Simulation summary

Q: What does DFT (PBEsol) give for TiPdGe (space group P-62m)?
A: The ΔHf is -0.76 eV/atom.